First-principles data

[transition-state theory on ωB97M-V//r²SCAN+rVV10 with a CCSD(T) cluster correction] α-cristobalite SiO2(101) with 4.9 single silanols per nm², reaction O-SiCl3* + NH3 → O-SiCl2(NH2)* + HCl (co-reactant's ligand exchange; following O-H* + SiCl4 → O-SiCl3* + HCl; the grafted Si is bonded to one O of the surface), 1.63 nm² cell (remark: r2SCAN+rVV10 missed its lab check on barriers; the products lie above the transition state): log10 r (r in s⁻¹ per free site), from the gas phase at 1 Torr and 100 °C = 3.2, log10 r (r in s⁻¹ per free site), from the gas phase at 1 Torr and 200 °C = 3.1, log10 r (r in s⁻¹ per free site), from the gas phase at 1 Torr and 300 °C = 3.1, log10 r (r in s⁻¹ per free site), from the gas phase at 1 Torr and 400 °C = 3.2, base-10 logarithm of the rate constant (s⁻¹) at 100 °C, with the adsorbed state as the initial state = 5.6, base-10 logarithm of the rate constant (s⁻¹) at 200 °C, with the adsorbed state as the initial state = 7.2
[transition-state theory on HSE06-D3(BJ)//r²SCAN+rVV10 with a CCSD(T) cluster correction] H-terminated Si(111) with one H per top-layer Si atom, etch step (*Si)SiCl3 + Cl2(g) → *SiCl + SiCl4(g) (Cl2 breaking the last Si-Si back bond), 1.15 nm² cell (remark: r2SCAN+rVV10 missed its lab check on barriers; a lower path may exist): log10 r (r in s⁻¹ per free site) from the gas phase at 1 Torr, 25 °C = -20.9, log10 r (r in s⁻¹ per free site) from the gas phase at 1 Torr, 250 °C = -10.9, log10 r (r in s⁻¹ per free site) from the gas phase at 1 Torr, 600 °C = -5.5, base-10 logarithm of the forward rate constant in s⁻¹ at 25 °C, with the adsorbed state as the initial state = -15.0, base-10 logarithm of the forward rate constant in s⁻¹ at 250 °C, with the adsorbed state as the initial state = -3.4, base-10 logarithm of the forward rate constant in s⁻¹ at 600 °C, with the adsorbed state as the initial state = 2.8
[transition-state theory on ωB97M-V//r²SCAN+rVV10] Cl-terminated Si(001)-(2×1) with one subsurface Ge atom directly below the reaction site, reaction H2(g) + Cl* → H* + HCl(g) (exchange with a surface group; the two bonds swap partners) at a surface Si atom, 2.36 nm² cell (remark: not checked against measurements): log10 r (r in s⁻¹ per free site), from the gas phase at 1 Torr and 400 °C = -11.5, log10 r (r in s⁻¹ per free site), from the gas phase at 1 Torr and 600 °C = -7.9, log10 r (r in s⁻¹ per free site), from the gas phase at 1 Torr and 800 °C = -5.6, log10 r (r in s⁻¹ per free site), from the gas phase at 1 Torr and 1000 °C = -4.0
[transition-state theory on RPBE//r²SCAN+rVV10] bare amorphous HfO2, etch step *Hf + *OH + HF(g) → *Hf-F + H2O(g) (HF turning OH into H2O; once the site has reacted with 1 HF), 1.19 nm² cell (remark: not checked against measurements; one patch of a glass that a learned potential made; the products lie above the transition state): log10 r (r in s⁻¹ per free site) from the gas phase at 1 Torr, 250 °C = 2.4, log10 r (r in s⁻¹ per free site) from the gas phase at 1 Torr, 600 °C = 2.5, base-10 logarithm of the forward rate constant in s⁻¹ at 25 °C, with the adsorbed state as the initial state = 10.4
[transition-state theory on HSE06-D3(BJ)//r²SCAN+rVV10 with a CCSD(T) cluster correction] Ge(100)-2×1 with the dangling bond of every dimer atom saturated by one H, etch step (*Ge)2(*GeH)GeH + MeOH(g) → (*Ge)2(*GeH)Ge(OCH3) + H2(g) (MeOH replacing H), 1.28 nm² cell (remark: r2SCAN+rVV10 missed its lab check on barriers): log₁₀ of the barrier-crossing rate (s⁻¹ per free site) from the gas phase at 25 °C and 1 Torr = -25.3, log₁₀ of the barrier-crossing rate (s⁻¹ per free site) from the gas phase at 250 °C and 1 Torr = -13.6, log₁₀ of the barrier-crossing rate (s⁻¹ per free site) from the gas phase at 600 °C and 1 Torr = -7.2, log10 of the forward rate constant (s⁻¹) at 25 °C, starting from the adsorbed reactant = -19.8, log10 of the forward rate constant (s⁻¹) at 250 °C, starting from the adsorbed reactant = -6.5, log10 of the forward rate constant (s⁻¹) at 600 °C, starting from the adsorbed reactant = 0.6
[transition-state theory on rev-vdW-DF2//r²SCAN+rVV10] clean AlAs(110), reaction AsH3(g) → AsH2* + H* (dissociative adsorption; AsH2 goes to the Al atom and H to the As atom) at two bonded surface atoms (bare Al and bare As), 1.36 nm² cell (remark: r2SCAN+rVV10 missed its lab check on barriers; a higher saddle may lie on the way): log10 r (r in s⁻¹ per free site), from the gas phase at 1 Torr and 400 °C = 0.1, log10 r (r in s⁻¹ per free site), from the gas phase at 1 Torr and 550 °C = 0.7, log10 r (r in s⁻¹ per free site), from the gas phase at 1 Torr and 700 °C = 1.1, base-10 logarithm of the rate constant (s⁻¹) at 400 °C, with the adsorbed state as the initial state = 5.9, base-10 logarithm of the rate constant (s⁻¹) at 550 °C, with the adsorbed state as the initial state = 7.2, base-10 logarithm of the rate constant (s⁻¹) at 700 °C, with the adsorbed state as the initial state = 8.1
[transition-state theory on RPBE//r²SCAN+rVV10] H-covered Si(001)-2×1, with one C atom just under the site, reaction SiH4(g) + H* → SiH3* + H2(g) (exchange with a surface group; the molecule's Si atom gives one of its own H atoms to the leaving group, and takes the surface's) at a surface Si atom, 2.36 nm² cell (remark: not checked against measurements): log10 r (r in s⁻¹ per free site), from the gas phase at 1 Torr and 400 °C = -13.2, log10 r (r in s⁻¹ per free site), from the gas phase at 1 Torr and 600 °C = -8.9, log10 r (r in s⁻¹ per free site), from the gas phase at 1 Torr and 800 °C = -6.2, log10 r (r in s⁻¹ per free site), from the gas phase at 1 Torr and 1000 °C = -4.3